DD-PBE0 on HSE06 geometries predicts that the $\mathrm{Ti_{Si}}$–$\mathrm{F_{i}}$ complex in 4H-SiC (4H polytype, charge 0, spin 1/2, on the quasi-cubic site of Si, about Cs symmetry, nucleus: C with 4 Si at 1.91 to 1.99 Å and 1 Ti at 2.20 Å, 2.2 Å from the atom with the most spin) (remark: this charge is never the stable one) has a ¹³C Fermi contact term a of -8.44 MHz, a dipolar ¹³C hyperfine coupling constant T (A∥ = a$_{iso}$ + 2T) of 4.31 MHz and a local spin population from Voronoi analysis of 0.057 electrons. DD-PBE0 on HSE06 geometries gives $\mathrm{Co_{C}}$ in C in Fd$\bar{3}$m (charge 0, spin 1/2, about C2v symmetry, nucleus: C with 4 C at 1.52 to 1.56 Å, 2.48 Å from the atom with the most spin, mean of 4 alike) a ¹³C Fermi contact term a of -7.16 MHz, a dipolar ¹³C hyperfine coupling constant T (A∥ = a$_{iso}$ + 2T) of 0.57 MHz and a local spin population from Voronoi analysis of -0.003 electrons.